Crystal  Symmetry  System  Functional  Remark  Result
tetragonal Y$_{3}$TaPd$_{12}$  P4/mmm  neutral V$_{Pd}$ (site 1 of 5), 32-atom cell, from the pure elements  GGA-PBEsol  -  formation energy E$_{f}$ 1.82 eV
cubic TmHg  Pm$\bar{3}$m  -  PBEsol+D3(BJ)+U  -  DOS within ~0.2 eV of E$_{F}$ 3.944 states/eV per atom; Fermi-surface average of v$_{F}$ 1.013 10⁵ m/s; spin polarization near the Fermi level -87.01 %; highest spin moment of any atom 1.360 μ_B
Zr3C2S  P63/mmc  N substituting for C, 1 in 16  HSE  -  substitutional energy -1.18 eV
tetragonal CaPt$_{2}$GeSi  P4/nmm  neutral Pt$_{i}$, 30-atom cell, from the pure elements  HSE  doubtful: it includes the strain energy of another functional's geometry  formation energy E$_{f}$ 0.57 eV
1T-PtSe$_{2}$  -  -  rVV10  -  DOS within ~0.4 eV of E$_{F}$ 0.301 states/eV per atom
tetragonal Ra$_{2}$TeH$_{2}$  I4/mmm  (101) surface, 4.2 Å film  HSE  -  extent of the slab's atomic coordinates along the surface normal 2.237 Å; shortest interatomic distance d$_{min}$ 2.620 Å
monoclinic Sr$_{3}$CaRu$_{2}$O$_{9}$  P2$_{1}$/c  Zr$_{Sr}$ (site 3 of 3), 1 in 12  r2SCAN+D3(BJ)  not the ground state  net spin magnetisation per cell 22 μ_B; highest spin moment of any atom 1.627 μ_B
Sc8As3PSb4  I4/mmm  -  MACE-MPA-0 (machine-learned potential)  -  heat of formation -1.08 eV atom⁻¹
A15 Nb$_{3}$Si  Pm$\bar{3}$n  Ta$_{Nb}$, 1 in 24  HSE  doubtful: the cell isn't fully relaxed  substitutional energy 0.13 eV
CoPt3Ni2  C2/m  neutral Ni vacancy (site 3 of 3), 36-atom cell, from the pure elements  GGA-PBEsol  -  formation energy E$_{f}$ 1.28 eV
triclinic Mg$_{10}$LaPd$_{2}$  P$\bar{1}$  neutral V$_{Pd}$, 26-atom cell  r²SCAN  -  mean outward displacement of first-shell atoms from the defect site 0.013 Å; displacement d$_{max}$ of the most displaced host atom 0.090 Å
rock-salt TiN  -  -  GGA-PBEsol  -  DOS within ~0.4 eV of E$_{F}$ 0.402 states/eV per atom
tetragonal Mo$_{3}$Cr$_{4}$  I4/mmm  (110) surface, 8.4 Å film  HISS  -  calculated E$_{g}$ 0.00 eV
orthorhombic ordered Sn$_{0.75}$Ge$_{0.25}$O$_{2}$  Pmmm  neutral V$_{O}$ (site 4 of 4), 24-atom cell  SCAN  -  calculated maximum gap around the Fermi energy 0.908 eV; calculated occupied-unoccupied gap 0.908 eV
CsRbSr2Cl6  Cmmm  -  PBEsol+D3(BJ)  -  heat of formation -2.63 eV atom⁻¹
trigonal HfPt$_{2}$O$_{6}$  P$\bar{3}$1m  neutral V$_{Pt}$, 27-atom cell, from the pure elements  r2SCAN+D3(BJ)  -  formation energy E$_{f}$ 5.09 eV